Calculated properties

PbZnGeSe4 [I-4], on the lattice of PbZnSiSe4
functional: HSE06@PBE
computed minimum direct band gap: 1.664 eV